| Compound | Symmetry | Case | Theory | Remark | Result |
|---|---|---|---|---|---|
| Ti | P63/mmc | free-standing 0.42 nm diameter [10-10] nanowire, 4 atoms per repeat | r2SCAN | this method missed its lab check on elements' work functions; magnetic here, unlike the bulk, perhaps spuriously | work function 3.22 eV |
| intermetallic PtAl | P2_13 | self-supporting film (orientation (110), thickness 3.1 nm), atomic layers: 54, termination: Al on both faces, as-cut spacing to next Al/Pt layer: 0.65 Å | PBEsol on rescaled r2SCAN geometries | this method missed its lab check on elements' work functions | work function 4.69 eV |
| tungsten carbide (WC) | P-6m2 | self-supporting film (orientation (0001), thickness 1.28 nm), 9 atomic layers, W-terminated on both sides, ordered H adlayer of 6.8 atoms/nm² on the top surface | PBEsol on rescaled r2SCAN geometries | this method missed its lab check on elements' work functions | WF (avg. of top and bottom faces) 4.71 eV |
| bare Rh(100) following hydrogen adsorption, 13.9 × 10¹⁴ cm⁻² H added | - | A = 1.15 nm² per surface cell | r2SCAN+rVV10 | its electronic state is in doubt; r2SCAN+rVV10's magnetism here may be an artefact; this method missed its lab check on level shifts | work function Φ 5.82 eV; change in work function from the unmodified surface 0.61 eV |
| initially bare CoSi2(111), ending in a Si-Co-Si trilayer, after adsorbing 16.4 Br per nm² | - | 1.10 nm² cell | rev-vdW-DF2//r2SCAN+rVV10 | a rebuilt layer, which a real surface needn't reach; r2SCAN+rVV10's magnetism here may be an artefact | work function Φ 5.14 eV; change in work function from the unmodified surface -0.16 eV |
| purple plague (AuAl2) | Fm-3m | self-supporting film (orientation (100), thickness 2.9 nm), 19-layer slab, Al-terminated on both sides | r2SCAN | this method missed its lab check on elements' work functions | work function 4.28 eV |
| Al/Cu-terminated θ-CuAl2(101) slab with adsorbed CH3CH(CH2)CH3 | - | lateral cell area: 1.41 nm² | rev-vdW-DF2 | the surface itself rearranges | eΦ at an adsorbate coverage of 5.0 per nm² 3.90 eV; mean net charge per adsorbate from Bader analysis, coverage 5.0 per nm² -0.67 e; eΦ at an adsorbate coverage of 5.7 per nm² 3.90 eV; mean net charge per adsorbate from Bader analysis, coverage 5.7 per nm² -0.67 e |
| Pt2Si | I4/mmm | free-standing 0.77 nm diameter [100] nanowire, 12 atoms per repeat, as Pt8Si4 | RPBE on rescaled r2SCAN geometries | this method missed its lab check on elements' work functions | work function 4.61 eV |